Computed values

With a mean-field microkinetic model on optB88-vdW//rev-vdW-DF2 (worse than guessing on published processes), we obtain for thermal ALD of RuAl on Al-terminated RuAl(100) from Ru(Me-amd)2(CO)2, then AlH(CH3)2 (doses: 10 Pa for 2 s then 100 Pa for 10 s, with 5 s purges, Me-amd: N,N'-dimethylacetamidinate) (remark: this model missed its lab check; depends on steps whose barriers are unknown; growth from the precursor alone may be false; the precursor already loosens a ligand as it lands; the model has no sink for the precursor's carbon, so any that stays limits growth; some by-products' volatility is assumed; no growth of RuAl, with solid C favoured; that may be false, as this functional puts deposition too far uphill) a net growth per cycle (GPC) of Al at 100 °C of 0.00 atoms/nm² and a net growth per cycle (GPC) of Ru at 100 °C of 0.00 atoms/nm².